reaction Ti(CH3)2Cp2* → Ti(CH3)Cp2* + CH3* on Si/Ti-terminated Ti5Si3(0001)
functional: harmonic transition-state theory on r2SCAN+rVV10//rev-vdW-DF2
remark: the same calculation in rev-vdW-DF2 missed its lab check on barriers; run without spin, with rev-vdW-DF2's change with spin added; the program warned about an electronic state
log10 of the forward rate constant in s⁻¹ (200 °C): 3.0
log10 of the forward rate constant in s⁻¹ (300 °C): 4.6
log10 of the forward rate constant in s⁻¹ (400 °C): 5.7
log10 of the reaction probability per collision from the gas (300 °C): 0.0

TaSi2 (space group P6222), Os migration by the interstitial mechanism
functional: optB86b-vdW on r2SCAN geometries
remark: not checked against measurements
migration barrier (along [001]): 2.08 eV
migration barrier (in all three dimensions): 2.18 eV
solution energy at the highest saddle (against bulk Os): 5.39 eV

polar Pca2₁ ZrO2 containing Ba on 6.25% of cation sites together with compensating O-site vacancies on 3.12% of O sites, εxx = εyy = -2% referred to the polar phase's (111) plane, this phase's own lowest-energy orientation, one SQS realization, Zr30Ba2O62
functional: r2SCAN
remark: not checked against measurements
shortest edge of the pseudocubic cell: 5.039 Å
middle edge of the pseudocubic cell: 5.131 Å
longest edge of the pseudocubic cell: 5.294 Å

antipolar Pbca-Hf0.5Zr0.5O2 with 18.8% of the host cations replaced by chromium and 4.69% of the oxygen sites left vacant to compensate, fully relaxed, single Hf13Zr13Cr6O61 SQS
functional: PBEsol
remark: not checked against measurements
theoretical band gap (counting any defect levels): 0.49 eV

amorphous oxide of In and Zn in the atomic ratio 1:3, O atom (neighbours Zn at 1.91 Å (which has 4 O), Zn at 1.96 Å (4 O), In at 2.07 Å (4 O); 4.51 Å from the defect) at an O vacancy holding one H (charge 0; as H on metal; the missing O was bonded to 2 In and 2 Zn; nearest metals In at 2.0 Å, Zn at 2.1 Å, Zn at 2.3 Å, In at 2.6 Å and Zn at 2.7 Å)
functional: HSE06 on r2SCAN geometries
remark: a learned potential made the glass; it may ionize in a larger cell; this form is never the stable one in HSE06
net s spin on the atom (in its PAW sphere): 0.007 electrons
net p spin on the atom (in its PAW sphere): 0.061 electrons

bixbyite indium sesquioxide, Br on the O site, net magnetization 0 μB (q = +3), 1 μB (q = +2)
functional: DD-r2SCAN
remark: the host also self-traps holes; such values missed their lab check
vertical photoionization energy (hole release from charge +3): 2.84 eV

amorphous In-Ga oxide (In:Ga = 2:1), O atom (bonded to 1 In and 2 Ga; 3.38 Å from the defect) at an O vacancy (charge +2; the missing O was bonded to 3 In and 1 Ga; nearest metals In at 2.4 Å, Ga at 2.5 Å, In at 2.5 Å, In at 2.6 Å and Ga at 3.3 Å)
functional: r2SCAN
remark: such values missed their lab check; a learned potential made the glass; includes a lasting rearrangement of the glass
quadrupole coupling C_Q of ¹⁷O: 6.07 MHz
field-gradient asymmetry η: 0.11

Rh (metallic rhodium) (space group Fm-3m, No. 225), randomly distributed Nb_Rh substitutional defects, N_defects/N_sites = 5.8/100
functional: PBEsol
typical distance from Nb to the nearest Nb: 3.46 Å
typical distance from Nb to the nearest Rh: 2.64 Å
typical distance from Rh to the nearest Rh: 2.65 Å